{"formula": "saltonseaite (K3NaMnCl6)", "sg": "R-3c, no. 167", "case": "calculated at 300 K", "xc": "r²SCAN+U+rVV10", "phonon frequency below which 50% of the heat is carried [cm^-1]": 39, "phonon frequency below which 90% of the heat is carried [cm^-1]": 118}
{"formula": "tetragonal Sr2FeAlO6", "sg": "P4/mmm, no. 123", "case": "calculated at 600 K", "xc": "r²SCAN+U", "phonon frequency below which 50% of the heat is carried [cm^-1]": 101, "phonon frequency below which 90% of the heat is carried [cm^-1]": 377}
{"formula": "trigonal ordered Mg0.5Zn0.5S", "sg": "P3m1, no. 156", "case": "calculated at 600 K", "xc": "DFT-r2SCAN", "phonon frequency below which 50% of the heat is carried [cm^-1]": 55, "phonon frequency below which 90% of the heat is carried [cm^-1]": 135}
{"formula": "diopside (CaMgSi2O6)", "sg": "C2/c", "case": "at 300 K", "xc": "DFT-r2SCAN", "phonon frequency below which 50% of the heat is carried [cm^-1]": 98, "phonon frequency below which 90% of the heat is carried [cm^-1]": 322}